Simulation summary

Co_4 adsorbed on pristine rutile TiO2(110) (lowest form found, unreacted with the surface) was studied in HSE06+D3(BJ)//r2SCAN+rVV10 (remark: the same calculation in r2SCAN+rVV10 missed its lab check; includes a change of depth between the clusters; another search's cluster is lower in this method; the program warned about an electronic state; depends on the slab's thickness), where its binding energy relative to separate adsorbed clusters of 2 and 2 atoms (positive if bound) equals 0.72 eV.

Within HSE06+D3(BJ)//r2SCAN+rVV10, cluster of 4 Cu atoms on Si(110) terminated by a single H on each top Si atom (lowest form found, unreacted with the surface) (remark: the same calculation in r2SCAN+rVV10 missed its lab check; includes a change of depth between the clusters; rests on an intact structure that is metastable against reacting with the surface) is found to have a binding energy relative to separate adsorbed clusters of 2 and 2 atoms (positive if bound) of 1.53 eV.